At the PBE level, rhombohedral In₃O₆Sc [R3, No. 146] (on the lattice of In3GaO6) (remark: doubtful) shows a direction-averaged hole mass mh (harmonic mean) of 2.041 m0.
According to GFN1-xTB (tight binding), monoclinic GeSi₂Sn [Pm, No. 6] (+4.5% biaxial strain in the (010) plane, other dimensions held) (remark: without LO-TO splitting) has a top zone-centre optical mode of 417 cm-1.
According to SevenNet-l3i5+D3(BJ) (machine-learned potential), zinc-blende CHf [F-43m, No. 216] (+2.4% uniaxial strain along [111]) has an atomic volume of 15.8 Å3/atom.
At the LDA level, cubic C₄Si₃Sn [P-43m, No. 215] shows a static relative permittivity of 11.5.
According to PBEsol, beta-Cu₂HgI₄ (+2.4% biaxial strain in the (100) plane, other dimensions held) has a direction-averaged hole mass mh (harmonic mean) of 0.394 m0, a strain energy of 4.055 meV/atom and an average in-plane normal stress (+ tensile, − compressive) of 0.869 GPa.
According to rev-vdW-DF2, zinc-blende ZnS [F-43m] (remark: doubtful: it includes the strain energy of another functional's geometry) has an E − E(P63mc, form 1) of -1.01 meV/atom.
At the GW (G0W0 from PBE) level, tetragonal CsF₂K [P4/mmm, No. 123] shows a theoretical Eg (direct) of 8.283 eV.
At the r²SCAN+rVV10 level, rhombohedral Br₄PbSn [R-3m, No. 166] shows a C33 of 18.80 GPa, a C44 of 6.78 GPa and a ν (Hill average) of 0.319.
At the PBEsol+U level, HfZrTi2O8 [I-4] shows a me* of 3.57 m0.
At the PBE+U level, LiNiOF [P4/nmm] shows a largest atomic spin magnetic moment of 1.800 Bohr magnetons.
According to PBE, trigonal Fe₂SeTe [P-3m1, No. 164] has a theoretical energy band gap of 0.00 eV.
According to PBE0@PBE, a sheet of GeS (on the lattice of GeSe) has an electron affinity of 2.96 eV.